Simulation summary

compound  space group  system  theory  remark  result
Ni1 Sb1 Sn1  F-43m  -  WC  -  density of states N(E) averaged over approximately E_F ± 0.2 eV 0.638 states/eV per atom; Fermi velocity averaged over the Fermi surface 6.531 10⁵ m/s
Al1 W1  P4/nmm  on the lattice of WSi  GGA-PBEsol  -  density of states N(E) averaged over approximately E_F ± 0.2 eV 0.488 states/eV per atom; Fermi velocity averaged over the Fermi surface 4.509 10⁵ m/s
YbHgSn  P63mc  +2% biaxial strain in the (0001) plane, other dimensions held  optB86b-vdW  doubtful  density of states N(E) averaged over approximately E_F ± 0.2 eV 0.204 states/eV per atom
Co1 Cu1 Ni1 Sn2  P3m1  on the lattice of CoNiCuAl2  OFR2  -  density of states N(E) averaged over approximately E_F ± 0.2 eV 0.432 states/eV per atom
Ca1 O6 Pb2 Pt1  Cmmm  at 2.5 GPa  mBEEF  doubtful  density of states N(E) averaged over approximately E_F ± 0.2 eV 0.160 states/eV per atom
Al2 As1 Ni3  R-3m  -  SCAN  doubtful: the average over energy may be far from the value at the Fermi level itself, and can even change the other way  density of states N(E) averaged over approximately E_F ± 0.2 eV 0.415 states/eV per atom
Mg2In  I4/mmm  -  rSCAN  doubtful  density of states N(E) averaged over approximately E_F ± 0.2 eV 0.353 states/eV per atom
Al4 Pb1  I4/m  -  SOGGA  -  density of states N(E) averaged over approximately E_F ± 0.2 eV 0.447 states/eV per atom
L12 NbRu3  -  -  rMS-RPBEl  -  density of states N(E) averaged over approximately E_F ± 0.2 eV 1.052 states/eV per atom; Fermi velocity averaged over the Fermi surface 5.028 10⁵ m/s
Fe1 Ir1 Pt1 V1  Pmmm  -  r2SCAN-L  doubtful  density of states N(E) averaged over approximately E_F ± 0.2 eV 0.570 states/eV per atom; Fermi velocity averaged over the Fermi surface 3.473 10⁵ m/s; spin polarisation near the Fermi level -64.01 %; maximum spin magnetic moment on a single atom 2.753 μB
Ag1 Ge1 Sn1  F-43m  on the lattice of SnPtGe  SOGGA  -  density of states N(E) averaged over approximately E_F ± 0.2 eV 0.515 states/eV per atom
In5 La1 Ru1  P4/mmm  -  r²SCAN  -  density of states N(E) averaged over approximately E_F ± 0.2 eV 0.402 states/eV per atom
C3 Ge1 Si4  P-43m  +1.5% biaxial strain in the (001) plane  LDA  doubtful: the k-mesh, or the interpolation on it, may be too coarse  density of states N(E) averaged over approximately E_F ± 0.2 eV 0.137 states/eV per atom
WC-type ZrS  P-6m2  -  GGA-PBEsol  -  density of states N(E) averaged over approximately E_F ± 0.2 eV 0.130 states/eV per atom
C1 La3  R-3m  -  GGA-PBEsol  -  density of states N(E) averaged over approximately E_F ± 0.2 eV 1.266 states/eV per atom; Fermi velocity averaged over the Fermi surface 2.624 10⁵ m/s; G_VRH 11.96 GPa; aggregate Young's modulus Y (VRH) 31.50 GPa; c11 75.65 GPa; c12 30.21 GPa
Pd3 W1  I4/mmm  on the lattice of NbPd3  OFR2  -  density of states N(E) averaged over approximately E_F ± 0.2 eV 0.682 states/eV per atom; Fermi velocity averaged over the Fermi surface 3.825 10⁵ m/s
ordered In0.5Ga0.5As0.5Sb0.5  P4mm  -0.75% biaxial strain in the (001) plane  LDA  -  density of states N(E) averaged over approximately E_F ± 0.2 eV 0.370 states/eV per atom; Fermi velocity averaged over the Fermi surface 8.071 10⁵ m/s; strain energy 0.969 meV/atom; average in-plane stress (tensile positive) -0.785 GPa
Rh5 W3  Amm2  at 6 GPa  v2-sregTM  -  density of states N(E) averaged over approximately E_F ± 0.2 eV 0.779 states/eV per atom
ordered In0.5Al0.5P0.5Sb0.5  R3m  -  LDA  -  density of states N(E) averaged over approximately E_F ± 0.2 eV 0.072 states/eV per atom
Au1 Ni4 Yb1  F-43m  -  HSE06  -  density of states N(E) averaged over approximately E_F ± 0.2 eV 0.471 states/eV per atom; spin polarisation near the Fermi level -64.03 %; maximum spin magnetic moment on a single atom 0.713 μB
Al1 Pd1 Rh2  I4/mmm  -  OFR2  -  density of states N(E) averaged over approximately E_F ± 0.2 eV 1.239 states/eV per atom; Fermi velocity averaged over the Fermi surface 2.298 10⁵ m/s
Co4 Ga3 Mn1  R-3m  -3.6% biaxial strain in the (0001) plane  r²SCAN  -  density of states N(E) averaged over approximately E_F ± 0.2 eV 0.511 states/eV per atom; spin polarisation near the Fermi level 35.39 %; maximum spin magnetic moment on a single atom 3.208 μB; strain energy 40.13 meV/atom; average in-plane stress (tensile positive) -15.92 GPa
fluorite-type PtSn2  Fm-3m  -  BEEF-vdW  -  density of states N(E) averaged over approximately E_F ± 0.2 eV 0.378 states/eV per atom; Fermi velocity averaged over the Fermi surface 8.942 10⁵ m/s
Zn4NiAu  P4/mmm  -  LDA (VWN)  -  density of states N(E) averaged over approximately E_F ± 0.2 eV 0.297 states/eV per atom
C2 Zr3  P-3m1  +1.5% biaxial strain in the (11-20) plane, other dimensions held  GGA-PBEsol  -  density of states N(E) averaged over approximately E_F ± 0.2 eV 0.485 states/eV per atom; strain energy 7.250 meV/atom; average in-plane stress (tensile positive) 4.876 GPa
Hf1 In2 Y1  P4/mmm  -  r2SCAN+SOC  -  density of states N(E) averaged over approximately E_F ± 0.2 eV 0.748 states/eV per atom; Fermi velocity averaged over the Fermi surface 3.615 10⁵ m/s
Mg2La3In  Cmmm  -  SG4  doubtful: the average over energy may be far from the value at the Fermi level itself, and can even change the other way  density of states N(E) averaged over approximately E_F ± 0.2 eV 1.070 states/eV per atom
AlGa3N3P  Cm  -  BEEF-vdW  -  density of states N(E) averaged over approximately E_F ± 0.2 eV 0.033 states/eV per atom
Al2 Au1 Ba1 Ge1  I4mm  -  rev-vdW-DF2  -  density of states N(E) averaged over approximately E_F ± 0.2 eV 0.284 states/eV per atom
Cd3 Fe1 Ir2  P4/mmm  on the lattice of FeIr2Al3  r²SCAN  -  density of states N(E) averaged over approximately E_F ± 0.2 eV 0.417 states/eV per atom; spin polarisation near the Fermi level -46.82 %; maximum spin magnetic moment on a single atom 2.614 μB
C1 Ga2 Sc6  Fm-3m  on the lattice of Sc6Ga2O  SCAN+rVV10  doubtful: the average over energy may be far from the value at the Fermi level itself, and can even change the other way  density of states N(E) averaged over approximately E_F ± 0.2 eV 0.791 states/eV per atom
Ru3 Si1  Fm-3m  on the lattice of Fe3Si  LDA  -  density of states N(E) averaged over approximately E_F ± 0.2 eV 1.395 states/eV per atom; Fermi velocity averaged over the Fermi surface 2.590 10⁵ m/s